Computed values

- SiGeC2 [P4/mmm]: DFT (PBE) (remark: doubtful) ΔE_mix vs. Fm-3m GeC and Fm-3m SiC 77.33 meV per atom
- SiGe3C4 [Pm-3m]: r²SCAN+rVV10 (remark: doubtful: the cell and its end members may not have kept one structure) ΔE_mix vs. Fm-3m GeC and Fm-3m SiC 57.23 meV per atom